Calculated properties

When H-atom loss on electron ionization of gaseous RuH2(CO)4 (products: RuH(CO)4⁺ + H + 2 e⁻) is calculated with ωB97M-V//ωB97X-D3(BJ) (remark: not checked against measurements), the Eth (thermochemical, 0 K) is 9.89 eV.